Simulation summary

[r2SCAN+rVV10] GeSSe in P3m1, -1% axial strain in the [11-20] direction: density of states within about 0.2 eV of the Fermi level = 0.166 states/eV per atom
[DFT (r2SCAN)] hcp Ag in P63/mmc, started as hcp: density of states within about 0.2 eV of the Fermi level = 0.270 states/eV per atom, mean Fermi velocity = 13.89 10⁵ m/s
[AM05] Ca2SnPBr3 in P4/mmm: density of states within about 0.2 eV of the Fermi level = 0.109 states/eV per atom
[DFT (LDA)] Ga2CO in P-6m2: density of states within about 0.2 eV of the Fermi level = 0.085 states/eV per atom